Calculated properties

HSEsol predicts that VPd2NiGe2(1 0 0) surface (P21/m, No. 11) (12.4 Å slab) has a work function of 4.7 eV. PBEsol predicts that the (11-20) surface of InAl3BAs5 (R3m) (5.9 Å film) has a surface energy of 0.5 J m-2.